First-principles data

1. fragmentation of surface-bound Al(CH3CH(CH2)CH3)Cl into AlCl and CH3CH(CH2)CH3 adsorbates on the aluminum-terminated (100) facet of NiAl: r2SCAN+rVV10//rev-vdW-DF2 (remark: this method puts whole depositions too far uphill) reaction energy (each species adsorbed separately) -0.57 eV
2. the reaction Al(CH3)2Cl* → Al(CH3)Cl* + CH3* on Al/Ru-terminated RuAl(110): RPBE//rev-vdW-DF2 (remark: this method puts whole depositions too far uphill) reaction energy (each species adsorbed separately) -0.16 eV